Formula	Symmetry	System	Theory	Relaxation volume change ΔV_rel on pairing [Å³]	max. displacement of a matrix atom [Å]	Partial charge on aluminum from Bader analysis [e]	Shortest aluminum-copper distance [Å]	off-center displacement of Al [Å]	Partial charge on sulfur from Bader analysis [e]
cubic Cu (copper)	Fm-3m	Al-S pair (Al on Cu's site and S on Cu's site), 108-site supercell, 4.42 Å apart, on lattice sites 4.37 Å apart, sharing 2 host neighbours	r2SCAN	-0.1	0.04	1.76	2.53	0.02	-0.75